DFT results

- orthorhombic Al3O4 in No. 74, under 1.5 GPa: DFT-PBE calculated VBM–CBM gap 0.0 eV
- MgO in Fm-3m: DFT-PBE static dielectric constant 11 [experiment: static permittivity = 9.65 (periclase, at 1 MHz)]